Calculated properties

An O atom (bonded to 1 In, 1 Ga and 1 Zn; 3.27 Å from the defect) (the higher in coupling of 2 such) at an O vacancy (charge 0; the missing O was bonded to 1 In, 1 Ga and 2 Zn; nearest metals Zn at 1.4 Å, Zn at 1.7 Å, In at 2.3 Å, Ga at 2.7 Å and Ga at 3.1 Å) in melt-quenched amorphous InGaZnO$_4$ (quench rate 3 K/ps) was studied in LAK on r2SCAN geometries (remark: such values missed their lab check; a learned potential made the glass; includes a lasting rearrangement of the glass), where its ¹⁷O quadrupole coupling C_Q (eQV_zz/h) equals 3.67 MHz.